Compound & Case & Functional & Remark & Result \\
\hline
unsupported (101) nanosheet comprising 12 cationic layers of orthorhombic Pca21-Hf0.5Zr0.5O2 & polar axis [001], Hf planes alternating with Zr planes, 1×2 cell, 1 × (O²⁻ adsorbed on the + face, O²⁻ removed from the − face) per 74 Å² cell & r2SCAN+rVV10 & not checked against measurements & average bond length in cation layer 7 from the positive polar surface 2.140 Å; average bond length in cation layer 8 from the positive polar surface 2.139 Å; average bond length in cation layer 9 from the positive polar surface 2.140 Å; average bond length in cation layer 10 from the positive polar surface 2.139 Å; average bond length in cation layer 11 from the positive polar surface 2.123 Å; average bond length in cation layer 12 from the positive polar surface 2.066 Å \\
a free-standing (011) film of 8 cation layers cut from polar orthorhombic (Pca21) ZrO2 & polar axis c, with 3 H2O taken up on each face and 1 × (H⁺ taken off on the positive face and H⁺ added on the negative face) per 38 Å² cell & r2SCAN+rVV10 & not checked against measurements & average bond length in cation layer 7 from the positive polar surface 2.148 Å; average bond length in cation layer 8 from the positive polar surface 2.127 Å \\
unsupported (111) nanosheet comprising 8 cationic layers of orthorhombic Pca21-HfO2 & polar along c, both faces bare & r2SCAN+rVV10 & not checked against measurements & average bond length in cation layer 7 from the positive polar surface 2.124 Å; average bond length in cation layer 8 from the positive polar surface 2.106 Å \\